compound	symmetry	system	functional	remark	result
AuAl2	Fm-3m	Ru migration by the vacancy mechanism, on Al's site, paired with a vacancy of Al	PBEsol on r²SCAN geometries	not checked against measurements; an upper bound; activation energies built on it missed their lab check	3D migration barrier 2.36 eV; maximum saddle-point energy of the dopant-moving jumps, with the lowest dopant–vacancy pair as zero 1.97 eV
Mo2N	I41/amd	free-standing 1.12 nm thick (101) film, 18 atomic layers, both faces Mo-terminated and cut 0.94 Å above the next Mo/N layer	PBEsol on rescaled r²SCAN geometries	this method missed its lab check on elements' work functions	Φ 3.98 eV
MFM capacitor at 0 V (ferroelectric: Pca21 HfO2 (111), both electrodes: Pd (111))	-	6 cation monolayers, single-domain state, abrupt contacts to face-centred cubic Pd strained onto the film, P defined relative to centrosymmetric cubic fluorite	TASK on r²SCAN+rVV10 geometries	the same calculation in HSE06 missed its lab check	electron barrier height for polarization directed away from the interface 3.21 eV; conduction-band offset from the electrode Fermi level (P toward the interface) 3.03 eV; hole injection barrier at the electrode from which the polarization points away 2.60 eV; Schottky barrier for holes ΦBp (P toward the contact) 2.78 eV
zinc-blende gallium(III) phosphide	-	Zn_{Ga}-Zn_{Ga} associate, charge -1, spin 1/2, about C2v symmetry, nucleus: P with 3 Ga at 2.34 to 2.36 Å and 1 Zn at 2.39 Å, 3.82 Å from the atom with the most spin, mean of 2 alike	r²SCAN on HSE06 geometries	probably depends on the cell's size; the isotropic part lacks core polarization	³¹P Fermi contact hyperfine constant 63.7 MHz; b(³¹P) (A∥ = a + 2b) 31.7 MHz
OH-terminated α-cristobalite SiO2(101), 4.9 single SiOH/nm²	-	reaction O-SbCl2* + H2O + H2O → O-SbCl(OH)* + HCl + H2O (co-reactant's ligand exchange; following O-H* + SbCl3 → O-SbCl2* + HCl; the grafted Sb is bonded to one O of the surface), in-plane supercell area 1.63 nm²	r²SCAN+rVV10	not checked against measurements	adsorption energy of both molecules together, before reaction, negative if bound -1.31 eV; E(separated products) − E(separated reactants) 0.55 eV; energy of the separated products relative to the separated reactants, at the best site found 0.31 eV; E(adsorbed products) − E(separated reactants), before desorption -0.75 eV; combined desorption energy of both gas-phase products 1.30 eV
clean (110) face of AlSb	-	reaction PH3(g) → PH2* + H* (dissociative adsorption; PH2 goes to the Al atom and H to the Sb atom) at two bonded surface atoms (bare Al and bare Sb), in-plane supercell area 1.61 nm²	r²SCAN+rVV10	not checked against measurements	E_ads of the unreacted molecule (negative = bound) -0.99 eV; energy change on going from the separated reactants to the product -0.20 eV; energy of the product at the best site found, relative to the separated reactants -0.55 eV
a-Ga-Zn-O (cation ratio Ga:Zn = 1:2)	-	Zn atom (bonded to 3 O; 2.41 Å from the defect) at an O vacancy (charge +2; the missing O was bonded to 4 Zn; nearest metals Zn at 1.9 Å, Zn at 2.1 Å, Zn at 2.4 Å, Zn at 3.0 Å and Zn at 3.3 Å)	r2SCAN	not checked against measurements; a learned potential made the glass; without the cell's charged background, about 0.2 eV higher per unit of positive charge; with the core hole its sign may differ	Zn 1s BE shift (initial state only) vs. mean Zn BE of the defect-free film 0.76 eV; initial-state Zn 1s core-level binding energy shift relative to the same atom in the defect-free structure -0.17 eV
product complex for the gas-phase protonolysis reaction Hf(CH3O)4 + CH3SH → Hf(CH3O)3(CH3S) + CH3OH	-	multiplicity = 1	r²SCAN-D4//ωB97X-D3(BJ)	not checked against measurements	ΔH_298 with respect to the isolated reactants -14.5 kJ mol⁻¹
monoclinic hafnium dioxide	No. 14	S_{O}-H_{i} associate, minimum-energy configuration at every charge state	HSE06	not checked against measurements	algebraically smallest eigenvalue of Pij, the elastic dipole tensor, in the -1 charge state with EF at the valence-band edge (positive if the crystal expands) -0.3 eV; elastic dipole P_mid (intermediate eigenvalue, positive for outward expansion of the crystal), charge -1, EF = VBM 11.0 eV; most positive principal value of the elastic dipole tensor for charge state -1, Fermi level pinned at the VBM (positive for an expansive defect) 21.7 eV
Si4O5N2/Si(001) interface	-	Si atom (bonded to 2 O at 1.58 to 1.64 Å and 2 N at 1.74 to 1.77 Å; bonded to the added O; 2.0 Å into the amorphous Si4O5N2 from the interface) at a Si dangling bond (backed by two N and one O) with added O (charge -1; 2.7 Å into the amorphous Si4O5N2 from the interface) in a stack	HSE06 ΔSCF	atoms' shifts narrowly missed their lab check; one small model of the interface; the frozen core made Si's shifts 12% too large in test molecules	Si 2p core-level shift relative to the same atom in the defect-free structure -0.45 eV
amorphous multicomponent oxide with In, Ga and Zn cations in a mole ratio of 5:1:6	-	O atom (bonded to 3 In; to 4 In without the defect; 3.79 Å from the defect) at interstitial H (charge +1; as a hydroxyl; nearest metals In at 2.6 Å, In at 2.6 Å, Zn at 2.7 Å, Zn at 2.7 Å and In at 3.0 Å)	r2SCAN	not checked against measurements; a learned potential made the glass; without the cell's charged background, about 0.2 eV higher per unit of positive charge; with the core hole its sign may differ	O 1s BE shift (initial state only) vs. mean O BE of the defect-free film -0.10 eV; initial-state O 1s core-level binding energy shift relative to the same atom in the defect-free structure 0.03 eV
α-aluminium oxide	-	Zn_{Al}-Zr_{Al} associate, minimum-energy configuration at every charge state	HSE06	not checked against measurements	relaxation volume in charge state -1 with the Fermi level at the valence band maximum 18.0 Å^3; relaxation volume at charge -1, Fermi level at the bottom of the conduction band 9.8 Å^3
6-layer stack of BN in Ab Bc Ca Bc Ab Bc stacking	-	stacking listed bottom to top, anions in uppercase	LDA	not checked against measurements	V_2 − V_1 (mean electrostatic potential at each layer's atoms, layers numbered from the bottom) 163.5 mV; V_3 − V_2 (mean electrostatic potential at each layer's atoms, layers numbered from the bottom) 141.8 mV; V_4 − V_3 (mean electrostatic potential at each layer's atoms, layers numbered from the bottom) -141.8 mV; V_5 − V_4 (mean electrostatic potential at each layer's atoms, layers numbered from the bottom) -142.7 mV; V_6 − V_5 (mean electrostatic potential at each layer's atoms, layers numbered from the bottom) 126.4 mV
Bi monomer on Ir(100)	-	-	r²SCAN+rVV10	-	minimum adatom–Ir distance in the ground-state adsorption geometry 2.78 Å; height h at the preferred adsorption site, above the top atom of the clean surface 2.02 Å; Bader charge at the lowest-energy site 0.59 e; absolute Hirshfeld spin moment of the adatom at its most stable site 0.00 μB
Ge(111) terminated with one H per outermost Ge atom	-	etch step (*Ge)GeCl3 + H(g) → *Ge• + GeHCl3(g) (H• breaking the last Ge-Ge back bond), 1.25 nm² slab cell	r²SCAN+rVV10	not checked against measurements	adsorption energy E_ads prior to reaction, with negative values for exothermic adsorption -0.05 eV; E_rxn at the best site found, isolated reactants to isolated products -0.65 eV
bare Cu(110)	-	ordered monolayer of the thiol C12H26S (R-SH → RS* + ½ H2, R = dodecyl), 3.72 molecules per nm², 1 per cell	rev-vdW-DF2	this kind of calculation missed its lab check; without the metal adatoms that real thiolates bind	monolayer thickness (top atom of the uncoated surface to top atom of the molecules, excluding H) 11.5 Å
zircon-type hafnium orthosilicate	-	B_{Si}-Ti_{Hf} associate, charge -1, C2v symmetry, local vibrational mode: the highest of 4, in a phonon gap	r2SCAN	its lab check passed, but had no case like this	harmonic frequency ω 838 1/cm
amorphous multicomponent oxide with In, Ga and Zn cations in a mole ratio of 1:1:4	-	O atom (bonded to 4 Zn at 1.93 to 1.99 Å), pristine structure from quench run 6	r²SCAN with semicore states	such values missed their lab check; a learned potential made the glass	¹⁷O NMR quadrupolar coupling parameter C_Q 1.16 MHz
β-Ga2O3	C2/m	Fe on Ga's site next to Li on Ga's site, charge 0, spin 5/2, on the Ga site with 4 O at a mean 1.84 Å and the Ga site with 6 O at a mean 2.00 Å, about C1 symmetry, nucleus: Ga with 6 O at 1.92 to 2.09 Å, 5.61 Å from the atom with the most spin	HSE06	the isotropic part lacks core polarization	gallium-69 hyperfine parameter along the principal axis of weakest coupling -12.2 MHz; ⁶⁹Ga A-tensor eigenvalue of intermediate magnitude -12.4 MHz; largest-magnitude principal value of the ⁶⁹Ga hyperfine tensor -12.8 MHz
reaction SiH3CH3* → CH3* + SiH3* on Si-terminated C54-TiSi2(111) precovered with 10.3 CH3 per nm²	-	slab cell with a surface area of 1.36 nm²	optB88-vdW//rev-vdW-DF2	the same calculation in rev-vdW-DF2 missed its lab check on clean surfaces' barriers; the surface itself rearranges; the layer rearranges into a lower form than its reference; the layer has a lower arrangement that the search missed; counts from the reactant's rearranged layer; may include a further rebuilding of the surface; the barrier may be too low, as DFT didn't follow the whole path	barrier height from the adsorbed reactant to the transition state 2.99 eV
a-In-Ga-O (cation ratio In:Ga = 3:1)	-	In atom (bonded to 6 O; to 5 O without the defect; 3.88 Å from the defect) at interstitial H (charge -1; as H on metal; nearest metals In at 1.8 Å, In at 2.3 Å, Ga at 2.4 Å, Ga at 2.6 Å and Ga at 2.9 Å)	r2SCAN	not checked against measurements; a learned potential made the glass; it may ionize in a larger cell; usually not the lowest form at this charge; without the cell's charged background, about 0.2 eV higher per unit of positive charge; with the core hole its sign may differ	In 1s BE shift (initial state only) vs. mean In BE of the defect-free film 0.06 eV; initial-state In 1s core-level binding energy shift relative to the same atom in the defect-free structure -0.26 eV
β-Si3N4(0001) with 6.0 NH2/nm² and 6.0 NH/nm²	-	band of the Si-N stretch of NH2 bonded to Si (mixed with the motion of the slab's own bonds; 5 modes per cell) at the reacting site before the step Mo(CO)6 → Mo(CO)5* + CO, 1.5 nm² per periodic cell	r²SCAN+rVV10	-	average length of the stretching bonds 1.728 Å; interatomic force constant along the bond axis, from the Cartesian Hessian 20.2 eV/Å²
zincite (zinc(II) oxide)	-	Pt_{Zn}, minimum-energy configuration at every charge state	DD-r²SCAN	the spin is unsure; not checked against measurements	algebraically smallest eigenvalue of Pij, the elastic dipole tensor, in the +2 charge state with EF at the valence-band edge (positive if the crystal expands) 7.7 eV; elastic dipole P_mid (intermediate eigenvalue, positive for outward expansion of the crystal), charge +2, EF = VBM 15.1 eV; most positive principal value of the elastic dipole tensor for charge state +2, Fermi level pinned at the VBM (positive for an expansive defect) 15.1 eV
a-In-Ga-O (cation ratio In:Ga = 1:5)	-	In atom (bonded to 5 O; 3.42 Å from the defect) at interstitial H (charge -1; as a hydroxyl; nearest metals Ga at 2.2 Å, In at 2.6 Å, Ga at 2.8 Å, Ga at 2.8 Å and Ga at 3.1 Å)	r2SCAN	such values missed their lab check, which had only other elements; a learned potential made the glass; metals trap two of the electrons, and in HSE06 such forms are almost never as stable as charge +1; includes a lasting rearrangement of the glass	¹¹⁵In nuclear quadrupole coupling constant (C_Q) -298 MHz; electric-field-gradient (EFG) asymmetry η 0.84
non-crystalline La2O3	-	reaction La-O + NH3 → La-NH2 + H-O of one molecule with one La-O bond, one site picked for a low TS, d(La–O) = 2.55 Å, CN(attacked La) = 6 O, CN(leaving O) = 4 La, ∠La–O–La = 89°, 94°, 122° to the bond	r²SCAN+rVV10	barely checked against measurements; a learned potential made the glass; other bonds change too; probably about 0.2 eV too low, to judge by coupled cluster on molecules; the search is unsure in glasses with a metal; next to no barrier is left with zero-point energy; the attacked bond doesn't fully break	reaction barrier measured from the molecule's most stable state beside the bond 0.09 eV
Ru(0001)-(2×2)-O (hcp hollow, 1/4 ML)	-	band of the symmetric Ru-O stretch of O bonded to Mo and two Ru (one mode per cell) at the reacting site after the step MoO2Cl2 → MoO2Cl* + Cl*, 1.0 nm² per periodic cell	PBEsol	the product may have lower forms	average length of the stretching bonds 2.100 Å
*CH3CH(CH3)OH → *CH3C(CH3)OH + *H on Mo(110) predosed with chlorine to 8.0 atoms nm⁻²	-	slab cell with a surface area of 1.12 nm²	harmonic transition-state theory on r²SCAN+rVV10//rev-vdW-DF2	the same calculation in rev-vdW-DF2 missed its lab check on clean surfaces' barriers; the layer rearranges into a higher form than its reference, and a lower one may exist; the barrier may be too low, as DFT didn't follow the whole path; may be too fast, as any rise to the separated fragments isn't counted	log10 of the rate constant of the forward reaction in s⁻¹ at 200 °C -0.5; log10 of the rate constant of the forward reaction in s⁻¹ at 300 °C 1.9; log10 of the rate constant of the forward reaction in s⁻¹ at 400 °C 3.7; log10 of the unblocked reaction probability per gas-surface encounter at 300 °C (no blocking by the layer) -12.1
gaseous PtH2	-	name: platinum dihydride	binary-encounter-Bethe (BEB) theory on G0W0 levels//ωB97X-D3(BJ)	not checked against measurements	total electron impact ionisation cross-section at 70 eV 8.51 Å²; total electron impact ionisation cross-section at 100 eV 8.20 Å²; total electron impact ionisation cross-section at 200 eV 6.53 Å²; total electron impact ionisation cross-section at 500 eV 3.87 Å²; total electron impact ionisation cross-section at 1000 eV 2.35 Å²
the aqueous cleavage of the Si-H bond of SiH(CH3)2-H (a cluster model of hydrogen-rich SiC or SiCO) by HF	-	3 further explicit waters, etchant at 1 mol/L, direct path with no adduct	ωB97M-V/SMD//B3LYP-D4	this method missed its lab check	E_elec(RC) rel. to isolated reactants -15.1 kJ mol⁻¹; E_rel(TS) vs. separated reactants, Si-F forming, Si-H breaking, 4 H transferred 61.3 kJ mol⁻¹; relative electronic energy of the product complex (separated reactants set to zero) -83.8 kJ mol⁻¹
amorphous ZrSiO4	-	reaction Zr-O + NH3 → Zr-NH2 + H-O of one molecule with one Zr-O bond, at one 1.99 Å bond picked as typical, with the attacked Zr bonded to 6 O, and the leaving O to 3 Zr at angles of 107° and 119° to the bond, before the molecule comes	r²SCAN+rVV10	a learned potential made the glass	partial charge of the attacked zirconium from Bader analysis 2.68 e; Bader effective charge of the departing O atom -1.30 e
the reaction Ni(EtCp)2* → Ni(cyclo[C(CHCH3)CHCHCHCH])(EtCp)* + H* on Al/Ni-terminated NiAl(110) precovered with 1.8 CH3CH(CH2)CH3 per nm²	-	1.64 nm² cell	RPBE//rev-vdW-DF2	it binds differently on the clean surface	ETS(covered) − ETS(clean), both relative to the gas phase -0.19 eV
cuprite dicopper oxide	-	N_{O}-Zn_{Cu} associate, charge 0, C3v symmetry, local vibrational mode: the highest of 2, mainly a stretch of Zn-N	RPBE at r²SCAN's lattice	its lab check passed, but had no case like this	harmonic frequency ω 697 1/cm